First-principles data

compound, symmetry, functional, result
Ag3PtTi8, "P4/mmm, no. 123", r2SCAN, mean Bader effective charge QB of Pt -1.65 e; mean Bader effective charge QB of Ag -1.04 e
Ba2InNbO6, Fm-3m, r2SCAN, mean Bader effective charge QB of Ba 1.59 e; mean Bader effective charge QB of In 1.98 e; mean Bader effective charge QB of Nb 2.85 e; mean Bader effective charge QB of O -1.34 e
Ca3PdIn3Ge2, P-62m, r2SCAN, mean Bader effective charge QB of Ca 1.37 e; mean Bader effective charge QB of Pd -1.19 e; mean Bader effective charge QB of In -0.02 e; mean Bader effective charge QB of Ge -1.42 e
strontium orthogermanate, "Pna21, no. 33", r2SCAN, mean Bader effective charge QB of Sr 1.63 e; mean Bader effective charge QB of Ge 2.36 e; mean Bader effective charge QB of O -1.41 e
Ir3NiSc2, "R-3m, no. 166", r2SCAN, mean Bader effective charge QB of Sc 1.64 e; mean Bader effective charge QB of Ni -0.10 e; mean Bader effective charge QB of Ir -1.06 e
Sc(NO3)2(OH)·3H2O, "P-1, no. 2", r2SCAN+rVV10, mean Bader effective charge QB of Sc 2.19 e; mean Bader effective charge QB of N 0.90 e; mean Bader effective charge QB of H 0.65 e; mean Bader effective charge QB of O -0.85 e
Ni3CaGe2, "P63/mmc, no. 194", r2SCAN, mean Bader effective charge QB of Ca 1.41 e; mean Bader effective charge QB of Ni -0.24 e; mean Bader effective charge QB of Ge -0.35 e
ZnLaGe, "P-6m2, no. 187", r2SCAN, mean Bader effective charge QB of La 1.49 e; mean Bader effective charge QB of Zn -0.37 e; mean Bader effective charge QB of Ge -1.13 e
Ga3PdCa3, "C2/m, no. 12", r2SCAN, mean Bader effective charge QB of Ca 1.35 e; mean Bader effective charge QB of Pd -1.19 e; mean Bader effective charge QB of Ga -0.95 e
MnZrP, "Pnma, no. 62", r2SCAN, mean Bader effective charge QB of Zr 1.48 e; mean Bader effective charge QB of Mn 0.21 e; mean Bader effective charge QB of P -1.69 e
In2BaTe4, "Cccm, no. 66", r2SCAN+rVV10, mean Bader effective charge QB of Ba 1.45 e; mean Bader effective charge QB of In 0.83 e; mean Bader effective charge QB of Te -0.78 e
Ca2SrI6, "C2/m, no. 12", r2SCAN+rVV10, mean Bader effective charge QB of Sr 1.53 e; mean Bader effective charge QB of Ca 1.53 e; mean Bader effective charge QB of I -0.76 e
MgMn2P2O8, "Amm2, no. 38", r2SCAN+U, mean Bader effective charge QB of Mg 1.78 e; mean Bader effective charge QB of Mn 1.60 e; mean Bader effective charge QB of P 3.86 e; mean Bader effective charge QB of O -1.59 e
La6Bi3TeSe2, C2/m, r2SCAN+rVV10, mean Bader effective charge QB of La 1.54 e; mean Bader effective charge QB of Bi -1.61 e; mean Bader effective charge QB of Te -1.41 e; mean Bader effective charge QB of Se -1.50 e
Sn3In4O12, "P1, no. 1", r2SCAN, mean Bader effective charge QB of In 1.99 e; mean Bader effective charge QB of Sn 2.57 e; mean Bader effective charge QB of O -1.31 e
V2CaCs3O8, "C2/m, no. 12", r2SCAN, mean Bader effective charge QB of Cs 0.87 e; mean Bader effective charge QB of Ca 1.65 e; mean Bader effective charge QB of V 2.22 e; mean Bader effective charge QB of O -1.09 e